DFT results

| Compound | Space group | System | Theory | Remark | Result | lab value |
|---|---|---|---|---|---|---|
| γ-TiAl | P4/mmm | - | PET-OMAD-S (machine-learned potential) | - | elastic constant C44 109.6 GPa; Poisson's ratio (Hill) 0.255; isotropic aggregate VP 6.952 km/s; transverse wave speed cT in a polycrystalline solid 3.987 km/s; elastic Debye temperature θD 525.7 K | TiAl (γ, P4/mmm): Poisson's ratio = 0.238 |
| PtSn2Se3S3 | P1 | - | rev-vdW-DF2 | - | volume per atom 23.9 Å3/atom | - |
| Sn4Cu | Ccce | uniaxial strain ∥ [010]: +2% | LDA | - | mean density of states in a window of roughly ±0.2 eV centred on EF 0.444 states/eV per atom | - |
| PdMgSrSi2 | F222 | - | HSE06 | - | mean density of states in a window of roughly ±0.4 eV centred on EF 0.274 states/eV per atom | - |
| ZrCo3B | Pm-3m | on the lattice of ZrRh3B | HSE12s | - | calculated band gap Eg 0.00 eV | - |
| Zn2CaAs2 | P-3m1 | -2% (0001) biaxial strain | PBE0 | - | calculated minimum direct energy gap 2.207 eV | - |
| Sc4BiSb3Te4 | I4mm | on the lattice of Sc4BiSb3Se4 | PET-OMat-S (machine-learned potential) | without LO-TO splitting | highest-frequency Γ mode without LO–TO splitting 273 cm-1 | - |
| cubic ZrC | - | -1.5% (110) biaxial strain | r2SCAN | - | mass density 6.704 g/cm3; mean NN distance 2.320 Å; shortest C–X distance (X in the first shell) 2.320 Å; longest C bond length in the first coordination shell 2.348 Å; out-of-plane strain normal to (110) 0.798 % | unstrained ZrC (B1 (NaCl), Fm-3m): density = 6.59 g/cm³ |